DFT results

[r2SCAN with HSE06's shift] a-TiTeOx (Ti:Te = 50:50) (remark: a learned potential made the glass): theoretical Tauc gap energy ET = 3.75 eV, RI at 633 nm = 2.257
[DFT (r2SCAN)] a-Si0.74Ba0.2Zr0.06Ox (remark: a learned potential made the glass): DC dielectric constant = 7.00
[r2SCAN+rVV10] amorphous Ge33Si17Se50 (remark: a learned potential made the glass): gravimetric density = 4.187 g/cm^3, elastic modulus (E) = 29.8 GPa, average number of nearest neighbors per atom = 2.99, mean bond distance = 2.412 Å, formation energy E_f = -0.187 eV/atom
[r2SCAN with HSE06's shift] a-Ta0.69Hf0.15La0.05Te0.11Ox (remark: a learned potential made the glass): theoretical Tauc gap energy ET = 4.39 eV, RI at 633 nm = 2.082
[r2SCAN+rVV10] a-C0.65B0.18N0.17 (3.217 g/cm3) (remark: a learned potential made the glass): elastic modulus (E) = 668 GPa, average number of nearest neighbors per atom = 3.69, mean bond distance = 1.519 Å, formation energy E_f = 0.283 eV/atom, pressure (−Tr(σ)/3) = 21 GPa
[DFT (r2SCAN)] a-Si0.51Ca0.22B0.14Al0.13Ox (remark: a learned potential made the glass): DC dielectric constant = 6.48
[r2SCAN with HSE06's shift] amorphous Zr51Ti49 oxide (remark: a learned potential made the glass): theoretical Tauc gap energy ET = 4.21 eV, RI at 633 nm = 2.292
[r2SCAN with HSE06's shift] amorphous Si59Al35Y6 oxide (remark: a learned potential made the glass): theoretical Tauc gap energy ET = 6.46 eV, RI at 633 nm = 1.550
[DFT (r2SCAN)] amorphous Fe88B12 (remark: a learned potential made the glass): gravimetric density = 7.460 g/cm^3, average number of nearest neighbors per atom = 12.3, mean bond distance = 2.516 Å, formation energy E_f = 0.0919 eV/atom
[DFT (r2SCAN)] a-Se0.59Sb0.2Ge0.16As0.05 (remark: a learned potential made the glass): DC dielectric constant = 14.6
[r2SCAN with HSE06's shift] a-BCNH (atomic ratio B:C:N:H = 27:29:23:21, 2.396 g/cm3) (remark: a learned potential made the glass; this method failed a lab check: refractive index): RI at 633 nm = 2.399
[r2SCAN with HSE06's shift] amorphous silicon-carbon-nitrogen (32 at.% Si, 53 at.% C and 15 at.% N, 2.921 g/cm3) (remark: a learned potential made the glass; this method failed a lab check: refractive index): RI at 633 nm = 2.796
[r2SCAN with HSE06's shift] amorphous Si92Al8 oxynitride with 25% N (remark: a learned potential made the glass): theoretical Tauc gap energy ET = 5.72 eV, RI at 633 nm = 1.617
[hybrid DFT (HSE06)] amorphous germanium-tellurium (25 at.% Ge and 75 at.% Te) (remark: a learned potential made the glass): theoretical energy gap excluding band tails = 1.30 eV
[r2SCAN+rVV10] amorphous C73Si15H12 at 2.847 g/cm³ (remark: a learned potential made the glass): elastic modulus (E) = 354 GPa, average number of nearest neighbors per atom = 3.72, mean bond distance = 1.669 Å, formation energy E_f = 0.472 eV/atom, pressure (−Tr(σ)/3) = 12 GPa
[r2SCAN+rVV10] amorphous silicon-tellurium-sulfur (30 at.% Si, 50 at.% Te and 20 at.% S) (remark: a learned potential made the glass): gravimetric density = 3.851 g/cm^3, elastic modulus (E) = 13.5 GPa, average number of nearest neighbors per atom = 2.62, mean bond distance = 2.436 Å, formation energy E_f = -0.165 eV/atom